formula	system	theory	remark	trap energy above the o-HfO2 valence band maximum, +1/-2 transition [eV]
O interstitial near the o-HfO2(100)/a-SiO2 interface	0.5 Å into amorphous SiO2 from interface 1, bonded to 1 Hf + 1 O at charge +1 and to 1 Hf + 1 Si at charge -2	HISS	one site in one model; the same calculation in HSE06 missed its lab check	2.64